Simulation summary

[r2SCAN+DMFT at 600 K with a fixed double counting] Fe₇Ni₂ (P3̄m1): minimum of the magnetic-ion character at the VBM and at the CBM (DMFT, 0 if gapless or if the gap is set by a wide band) = 0.00 %
[r2SCAN+DMFT at 600 K with no U on the anions] yttrium ruthenate (Y₂Ru₂O₇) (Fd3̄m), double counting: following, bands: r2scan, kelvin: 600: minimum of the magnetic-ion character at the VBM and at the CBM (DMFT, 0 if gapless or if the gap is set by a wide band) = 0.00 %